Task: estimate the PBEsol result for rhodium substituting for iron in ordered K1.5Na0.5FeO4 (space group P-3m1) (1 in 6).
Answer: net spin moment of the cell 11 μB and largest spin moment on one atom 1.225 μB

Q: What does r2SCAN+rVV10 give for a neutral mercury antisite on the manganese site in HgMnO3 (space group R-3) (40-atom cell)?
A: The net spin moment of the cell is 1 μB and the largest spin moment on one atom is 2.582 μB.

Task: estimate the TASK result for a neutral vacancy on the bromine sublattice in Ca2H3Br (space group P-3m1) (54-atom cell).
Answer: net spin moment of the cell 1 μB and largest spin moment on one atom 0.018 μB

Task: estimate the r2SCAN+D3(BJ) result for Zr substituting for Sr (site 3 of 3) in Sr3CaRu2O9 (space group P21/c) (1 in 12) (remark: not the ground state).
Answer: net spin moment of the cell 22 μB and largest spin moment on one atom 1.627 μB